{"formula": "product complex of the gas-phase ligand exchange Al(CH3CH(CH3)O)(CH3)2 + SiCl(CH3)3 → Al(CH3)2Cl + Si(CH3)3(OCH(CH3)2)", "case": "singlet", "xc": "ωB97X-D3(BJ)", "entropy at 298 K and 1 bar relative to the separated reactants [J/(mol K)]": -217.0, "total Hirshfeld charge on the first reactant's atoms [e]": 0.02}
{"formula": "product complex of the gas-phase ligand exchange Cu(dmap)2 + Al(CH3)3 → Cu(dmap)(CH3) + Al(dmap)(CH3)2", "case": "doublet; dmap: 1-dimethylamino-2-propoxide", "xc": "ωB97X-D3(BJ)", "entropy at 298 K and 1 bar relative to the separated reactants [J/(mol K)]": -200.7, "O-Al distance (additional bond between the two reactants) [Å]": 1.83, "O-Al Mayer bond order (additional bond between the two reactants)": 0.61, "total Hirshfeld charge on the first reactant's atoms [e]": 0.36, "net spin population on the first reactant's atoms": 0.77}
{"formula": "reactant complex (RC) of the protolysis Ti(CH₃)Cl₃(g) + CH₃OH(g) → Ti(CH₃O)(CH₃)Cl₂(g) + HCl(g)", "case": "singlet", "xc": "ωB97X-D3(BJ)", "entropy at 298 K and 1 bar relative to the separated reactants [J/(mol K)]": -150.8, "total Hirshfeld charge on the first reactant's atoms [e]": -0.22}
{"formula": "encounter complex of Ru(CH₂CHCH₂)₂ and H₂O en route to the oxidative-addition product RuH(CH₂CHCH₂)₂(OH) in the gas phase", "case": "singlet", "xc": "ωB97X-D3(BJ)", "entropy at 298 K and 1 bar relative to the separated reactants [J/(mol K)]": -139.5, "total Hirshfeld charge on the first reactant's atoms [e]": -0.17}
{"formula": "pre-reactive complex in the gas-phase reaction of Ga(CH₃)₃ with CH₃C(O)OH forming Ga(CH₃C(O)O)(CH₃)₂ and CH₄", "case": "singlet", "xc": "ωB97X-D3(BJ)", "entropy at 298 K and 1 bar relative to the separated reactants [J/(mol K)]": -161.0, "total Hirshfeld charge on the first reactant's atoms [e]": -0.18}
{"formula": "reactant complex of the gas-phase ligand exchange AlF3 + Si(CH3)3(N(CH3)2) → Al(N(CH3)2)F2 + SiF(CH3)3", "case": "singlet", "xc": "ωB97X-D3(BJ)", "entropy at 298 K and 1 bar relative to the separated reactants [J/(mol K)]": -187.2, "total Hirshfeld charge on the first reactant's atoms [e]": -0.39}
{"formula": "gas-phase InCl₃···SiH₂I₂ adduct formed prior to ligand exchange to InCl₂I and SiH₂ClI", "case": "singlet", "xc": "ωB97X-D3(BJ)", "entropy at 298 K and 1 bar relative to the separated reactants [J/(mol K)]": -152.8, "total Hirshfeld charge on the first reactant's atoms [e]": -0.27}
{"formula": "pre-reactive complex in the gas-phase reaction of RuCl₄ with HN(CH₃)₂ forming Ru(N(CH₃)₂)Cl₃ and HCl", "case": "singlet", "xc": "ωB97X-D3(BJ)", "remark": "a ground state's spin is unsure; spin-contaminated", "entropy at 298 K and 1 bar relative to the separated reactants [J/(mol K)]": -172.0}